Calculated properties

HfSSe in P1, triclinic, Sb-for-Se substitution (site 1 of 5), on 1 of 10 sublattice sites; r2SCAN+D3(BJ)-ATM; computed gap between filled and empty levels: 0.000 eV
HfGeO4 in P-421m, Si substituting for Ge, 1 in 4; HISS; computed widest gap near the Fermi level: 5.688 eV; computed gap between filled and empty levels: 5.688 eV
(010) Ni₃Cu₂Ga surface in Cmmm, orthorhombic, 10.9 Å thick film; DFT (r2SCAN); density of states within about 0.2 eV of the Fermi level: 0.582 states/eV per atom
infinite-layer SrCuO2 in P4/mmm; r2SCAN+D3(BJ); density of states within about 0.4 eV of the Fermi level: 0.175 states/eV per atom
NaGeSbO₅ in C2/c, monoclinic, S-for-O substitution (site 2 of 3), on 1 of 20 sublattice sites; hybrid DFT (HSE06); lattice constant a: 6.939 Å; lattice constant b: 8.988 Å; lattice constant c: 7.360 Å; mean distance from the doped site to its nearest neighbour: 2.132 Å; change in volume per atom: 3.941 %
SrLu2O4 in Cmcm, neutral Lu-on-Sr antisite, 28-atom cell; DFT (r2SCAN); computed widest gap near the Fermi level: 3.341 eV; computed gap between filled and empty levels: 0.000 eV
Mg₂CdZn₃O₆ in Pm, monoclinic, neutral Zn vacancy (site 3 of 3), calculated in a cell of 24 atoms; r2SCAN+D3(BJ)-ATM; computed widest gap near the Fermi level: 1.389 eV; computed gap between filled and empty levels: 0.000 eV
CuS in F4̄3m, cubic; PET-OMAD-S (machine-learned potential); shear modulus (Hill average): 14.96 GPa; Young's modulus (Hill average): 42.59 GPa; elastic constant C11: 101.7 GPa; elastic constant C12: 89.12 GPa; elastic constant C44: 26.31 GPa; Poisson's ratio (Hill average): 0.424
K₄PtP₂ in R3̄m, rhombohedral; vdW-DF-cx; density of states within about 0.4 eV of the Fermi level: 0.655 states/eV per atom
RhTeBr in P2₁/m, monoclinic, 2D form, 1 ML; r2SCAN+D3(BJ); electron effective mass: 0.26 electron masses
(112̄0) Ti₄InBiN₂ surface in P6̄m2, hexagonal, 6.4 Å thick film; DFT (r2SCAN); density of states within about 0.2 eV of the Fermi level: 0.630 states/eV per atom
(112̄0) Ba₂AuCu surface in R3m, rhombohedral, 11.4 Å thick film; hybrid DFT (HSE06) (remark: doubtful: it includes the strain energy of another functional's geometry); surface energy: 0.48 J/m²
FeSi in Pm3̄m, cubic, Sb-for-Si substitution, on 1 of 16 sublattice sites; DFT (LDA) (remark: doubtful: it includes the strain energy of another functional's geometry); substitution energy: 4.09 eV
RbSr₂BiO₅ in Immm, orthorhombic; WC; computed widest gap near the Fermi level: 1.174 eV; computed gap between filled and empty levels: 1.174 eV
(0001) IrPt₃Sb₈ surface in R3̄, rhombohedral, 7.5 Å thick film; MS-B86bl; density of states within about 0.2 eV of the Fermi level: 0.560 states/eV per atom
Pd₉Sn₂Pb in P3̄m1, trigonal; MACE-MPA-0 (machine-learned potential); transverse speed of sound in a polycrystal: 2.157 km/s; elastic Debye temperature: 280.4 K
Sc₂FeAu in P4/mmm, tetragonal, neutral Fe-on-Au antisite defect, pure-element reservoirs, 32-atom supercell; DFT (r2SCAN) (remark: doubtful: the cells may be in different spin or electronic states, so their differences needn't come from the stated change); formation energy: 1.10 eV
FeSi₂ in Cmce, orthorhombic, Ti-for-Fe substitution (site 2 of 2), on 1 of 8 sublattice sites; HISS+SOC; computed widest gap near the Fermi level: 0.453 eV; computed gap between filled and empty levels: 0.453 eV; vs observed: undoped FeSi2 (β, Cmce): band gap = 0.85 eV (direct)
α′-Ag₃In, Ru-for-Ag substitution, on 1 of 24 sublattice sites; DFT (LDA) (remark: doubtful: it includes the strain energy of another functional's geometry); substitution energy: 1.14 eV
(101̄1) hexagonal Ta₂N surface in P3̄1m, trigonal, 10.0 Å thick film; DFT (PBEsol); density of states within about 0.2 eV of the Fermi level: 0.630 states/eV per atom
Zr₂AgAl in P4/mmm, tetragonal; DFT (PBEsol); density of states within about 0.4 eV of the Fermi level: 0.751 states/eV per atom
Cd5S3Se2 in Imm2; Stillinger-Weber (force field); volume: 25.9 Å³ per atom
Ag₆GeSO₈ in I4₁/amd, tetragonal, Cd-for-Ag substitution (4-fold site), on 1 of 12 sublattice sites; DFT (r2SCAN); lattice constant a: 6.963 Å; lattice constant c: 18.49 Å; mean distance from the doped site to its 4 nearest neighbours: 2.378 Å; change in volume per atom: 0.526 %
SrIr₂In₂ in P4/nmm, tetragonal, neutral In-on-Ir antisite defect (4-fold site), calculated in a cell of 30 atoms; hybrid DFT (HSE06); density of states within about 0.4 eV of the Fermi level: 0.368 states/eV per atom
(101̄0) ZrCoC surface in P6̄2m, hexagonal, 20.6 Å thick film; DFT (LDA); work function: 2.81 eV
ZrFe₁₂ in Immm, orthorhombic, neutral N at an interstitial site, Fe-rich case, periodic cell with 26 atoms; r2SCAN+rVV10 (remark: doubtful: it includes the strain energy of another functional's geometry); formation energy: -2.07 eV
(100) C54 RuAl₂ surface, 10.6 Å thick film; HLE16; work function: 5.19 eV
Sc₄PSe₂S in P2/m, monoclinic, neutral P-on-Se antisite defect (site 1 of 2), pure-element reservoirs, 32-atom supercell; r2SCAN+SOC (remark: doubtful: it includes the strain energy of another functional's geometry); formation energy: 0.16 eV
Ni6InSb in P-6m2, neutral Ni vacancy (site 2 of 2), 24-atom cell; DFT (PBEsol); density of states within about 0.4 eV of the Fermi level: 0.922 states/eV per atom
(112̄0) Sc₃HfSn₂C₂ surface in P3m1, trigonal, 6.7 Å thick film; DFT (PBEsol); surface energy: 1.82 J/m²
chalcopyrite AgInTe₂; hybrid DFT (HSE06); lattice constant a: 6.533 Å; lattice constant c: 12.83 Å; vs observed: a = 6.42, c = 12.59 Å (chalcopyrite, 298 K)
Mg5Al9 in R-3m; mBEEF; density of states within about 0.4 eV of the Fermi level: 0.398 states/eV per atom